DFT results

P-3m1 La2O3(0001) deposited on Fm-3m Cu(111)
functional: r²SCAN+rVV10
remark: this method missed its lab check
electronic contribution to the film's out-of-plane dielectric constant: 4.42

P4/nmm LaOCl(001) deposited on Im-3m W(100)
functional: r²SCAN+rVV10
remark: carriers leaked into the film; this method missed its lab check
electronic contribution to the film's out-of-plane dielectric constant: 3.95

GeO2 deposited on Ge(100)
functional: r²SCAN+rVV10
remark: not checked against measurements
electronic contribution to the film's out-of-plane dielectric constant: 2.52

P21 HfZrO4(001) deposited on Fm-3m Ni(100)
functional: r²SCAN+rVV10
remark: this method missed its lab check
electronic contribution to the film's out-of-plane dielectric constant: 4.78

C2/c Ta2O5(100) deposited on P42/mnm MoO2(101)
functional: r²SCAN+rVV10
remark: this method missed its lab check
electronic contribution to the film's out-of-plane dielectric constant: 5.12

P63mc AlN(10-10) deposited on Fm-3m NbN(100)
functional: r²SCAN+rVV10
remark: this method missed its lab check
electronic contribution to the film's out-of-plane dielectric constant: 4.20

P41212 TeO2(101) on Fm-3m Au(100)
functional: r²SCAN+rVV10
remark: this method missed its lab check
electronic contribution to the film's out-of-plane dielectric constant: 5.25

P3121 GeO2(10-10) deposited on Fm-3m Ag(111)
functional: r²SCAN+rVV10
remark: this method missed its lab check
electronic contribution to the film's out-of-plane dielectric constant: 2.98

P4/nmm LaOCl(001) deposited on Pm-3m RuAl(100)
functional: r²SCAN+rVV10
remark: this method missed its lab check
electronic contribution to the film's out-of-plane dielectric constant: 3.95

P21/c La2SiO5(010) deposited on Fm-3m TaC(100)
functional: r²SCAN+rVV10
remark: this method missed its lab check
electronic contribution to the film's out-of-plane dielectric constant: 3.66

Pnma SrZrO3(010) deposited on I41/amd Mo2N(001)
functional: r²SCAN+rVV10
remark: this method missed its lab check
electronic contribution to the film's out-of-plane dielectric constant: 4.25

Pmc21 AlGaN2(100) on P63mc MoN(11-20)
functional: r²SCAN+rVV10
remark: this method missed its lab check
electronic contribution to the film's out-of-plane dielectric constant: 4.76

Pca21 ZrO2(100) deposited on Im-3m W(100)
functional: r²SCAN+rVV10
remark: this method missed its lab check
electronic contribution to the film's out-of-plane dielectric constant: 4.90

Pnma SrZrO3(010) deposited on Fm-3m Ag(100)
functional: r²SCAN+rVV10
remark: this method missed its lab check
electronic contribution to the film's out-of-plane dielectric constant: 4.25

Pnma YF3(010) deposited on P42/mnm IrO2(100)
functional: r²SCAN+rVV10
remark: this method missed its lab check
electronic contribution to the film's out-of-plane dielectric constant: 2.59

Fd-3m La2Hf2O7(110) on Fm-3m Ag(111)
functional: r²SCAN+rVV10
remark: this method missed its lab check
electronic contribution to the film's out-of-plane dielectric constant: 4.33